According to r2SCAN+SOC, a (100)-oriented surface of RhPd8 [I4/mmm] (8.2 Å thick) has a density of states within about 0.2 eV of the Fermi level of 2.179 states/eV per atom.
According to r2SCAN, AgRa2ReS4O2 [I4/mmm] has a density of 6.761 g/cm³, a mean distance to the nearest neighbour of 2.438 Å, a lattice constant a of 7.018 Å, a lattice constant c of 9.040 Å, a mean distance from O to its nearest neighbour of 1.798 Å and a mean distance from S to its nearest neighbour of 2.436 Å.
According to HSE06, a (11-20)-oriented surface of RbSbTe2 [R3m] (8.9 Å thick) has an ionization potential of 4.40 eV.
At the TM level, a neutral Mg-on-Pd antisite (site 3 of 4) in Ca3MgPd8 [Cm] (36-atom cell) shows a density of states within about 0.4 eV of the Fermi level of 0.505 states/eV per atom.
At the PBEsol level, La2Ir4GaSi3 [P-4m2] shows a density of states within about 0.4 eV of the Fermi level of 0.556 states/eV per atom.
According to HSE06, a (11-20)-oriented surface of PtNi3 [R-3m] (7.8 Å thick) (remark: doubtful) has a work function of 4.43 eV.
According to PBEsol, Sr2AuAg3Al4 [P-4m2] has a density of states within about 0.4 eV of the Fermi level of 0.487 states/eV per atom.
At the r2SCAN level, a sulfur substitutional on phosphorus (site 3 of 5) in In4Al4P7As [P2] (1 out of 14) shows a lattice constant a of 5.690 Å, a lattice constant b of 5.763 Å, a lattice constant c of 11.36 Å, a mean distance from the doped site to its 4 nearest neighbours of 2.541 Å and a change in volume per atom of 0.194 %.
At the SevenNet-l3i5 (machine-learned potential) level, a nickel substitutional on silver in PtAgCu2 [P4/mmm] (1 out of 8) shows a substitution energy of 0.29 eV.
At the r2SCAN level, a neutral Ir-on-Sc antisite (next to 8 Ru) in Sc3Ru2Ir [P4/mmm] (24-atom cell) shows a density of states within about 0.4 eV of the Fermi level of 0.524 states/eV per atom.
According to PET-OMAD-S (machine-learned potential), Ru7Rh2Pt [P-6m2] has an elastic constant C44 of 132.4 GPa and a Poisson's ratio (Hill average) of 0.280.
At the PBEsol level, a (100)-oriented surface of Cs2PtF4Cl2 [I4/mmm] (7.0 Å thick) shows an electron affinity of 4.53 eV.
At the BEEF-vdW level, Ti5Ru6As [Immm] shows a density of states within about 0.4 eV of the Fermi level of 0.555 states/eV per atom.
According to r2SCAN+rVV10, a (001)-oriented surface of α-TeVO4 [P2_1/c] (12.1 Å thick) has a net moment of 0.17 μB per atom.
According to LDA, a (010)-oriented surface of CsAuSe3 [C2/c] (13.1 Å thick) (remark: doubtful: it includes the strain energy of another functional's geometry) has a surface energy of 0.30 J/m².
According to PBEsol, a (010)-oriented surface of WVO4 [Pbcn] (16.6 Å thick) (remark: not the ground state) has a density of states within about 0.2 eV of the Fermi level of 0.448 states/eV per atom, a spin polarisation near the Fermi level of 33.27 % and a largest spin moment on one atom of 1.794 μB.